First-principles data

CrGeMoO₆ (P4₂nm, no. 102) by r2SCAN+U => E_f -2.1 eV per atom